DFT results

BEEF-vdW on rev-vdW-DF2 geometries predicts that an ordered monolayer of the carboxylic acid C13H10O2 (R-COOH → RCOO* + ½ H2, R = biphenyl-4-yl) on bare (111)-oriented copper surface (remark: not checked against measurements; a small difference, which magnifies errors) has an incremental reaction energy per added molecule (3.64 → 4.55 nm⁻², negative if exothermic) of -1.4 eV and an incremental reaction energy per added molecule (4.55 → 5.21 nm⁻², negative if exothermic) of 3.1 eV.